Computed values

Compound & Case & Theory & Remark & Number of broken back bonds per cell \\
\hline
hydroxylated monoclinic HfO2(001), with 7.6 bridging OH per nm², after replacing 3.8 OH per nm² by Br & 1.05 nm² cell & r2SCAN+rVV10 & - & 0.0 \\
F-modified α-Al$_2$O$_3$(0001) with 15.3 nm⁻² bridge-bonded F, after 2:1 F-for-O substitution of 1.5 O nm⁻² & simulation cell with a 1.37 nm² cross-section parallel to the surface & r2SCAN+rVV10 & a rebuilt layer, which a real surface needn't reach & 1 \\
rearranged fluorinated wurtzite ZnO(10-10) with surface F, after 2.2 O/nm² are each replaced by 2 F & simulation cell with a 1.34 nm² cross-section parallel to the surface & r2SCAN+rVV10 & a rebuilt layer, which a real surface needn't reach & 6 \\
initially clean NiAl(110) after adsorption of 4.3 N atoms per nm² & simulation cell with a 0.92 nm² cross-section parallel to the surface & r2SCAN+rVV10 & a rebuilt layer, which a real surface needn't reach & 12 \\
4H-SiC(0001), with one H on each top Si atom, after adsorbing 6.1 H per nm² & simulation cell with a 0.98 nm² cross-section parallel to the surface & r2SCAN+rVV10 & a rebuilt layer, which a real surface needn't reach; on the hexagonally stacked one of this polytype's two terraces & 6 \\
initially bare monoclinic ZrO2(-111), after adsorbing 1.5 HCl per nm² & 1.33 nm² cell & r2SCAN+rVV10 & - & 0.0 \\
Si(110), with one H on each top Si atom, after replacing 4.8 H per nm² by Br & 1.25 nm² cell & r2SCAN+rVV10 & - & 0.0 \\
Mo(100) slab, initially bare, with N surface coverage of 1.3 atoms per square nanometre & simulation cell with a 0.79 nm² cross-section parallel to the surface & r2SCAN+rVV10 & r2SCAN+rVV10's magnetism here may be an artefact & 0.0 \\
Cu(110) slab, initially bare, with S surface coverage of 5.6 atoms per square nanometre & simulation cell with a 0.72 nm² cross-section parallel to the surface & r2SCAN+rVV10 & - & 0.0 \\
Al(110) slab, initially bare, with O surface coverage of 26.7 atoms per square nanometre & simulation cell with a 0.90 nm² cross-section parallel to the surface & r2SCAN+rVV10 & a rebuilt layer, which a real surface needn't reach & 60 \\
reconstructed hydroxylated hexagonal La$_2$O$_3$(0001) (OH-terminated) with 7.5 OH/nm² replaced by F & simulation cell with a 1.20 nm² cross-section parallel to the surface & r2SCAN+rVV10 & - & 0.0 \\
initially clean RuAl(110) after adsorption of 12.0 O atoms per nm² & simulation cell with a 1.00 nm² cross-section parallel to the surface & r2SCAN+rVV10 & a rebuilt layer, which a real surface needn't reach; r2SCAN+rVV10's magnetism here may be an artefact; this coverage is unstable against its neighbours, or a lower structure was missed & 32 \\
initially bare cubic TaN(100), after adsorbing 10.4 O per nm² & 0.77 nm² cell & r2SCAN+rVV10 & a rebuilt layer, which a real surface needn't reach; r2SCAN+rVV10's magnetism here may be an artefact; the slab may be too thin; the starting surface has a lower form & 20 \\
fluorinated bixbyite In$_2$O$_3$(111) at 3.4 bridging F per square nanometre, following replacement of 3.4 O per square nanometre by 2 F apiece & simulation cell with a 1.78 nm² cross-section parallel to the surface & r2SCAN+rVV10 & a rebuilt layer, which a real surface needn't reach & 3 \\
initially clean InP(110) after adsorption of 10.9 Cl atoms per nm² & simulation cell with a 1.47 nm² cross-section parallel to the surface & r2SCAN+rVV10 & a rebuilt layer, which a real surface needn't reach & 18 \\
clean (10-10) surface of AlN following HCl adsorption to a coverage of 4.3 molecules/nm² & simulation cell with a 0.93 nm² cross-section parallel to the surface & r2SCAN+rVV10 & - & 0.0 \\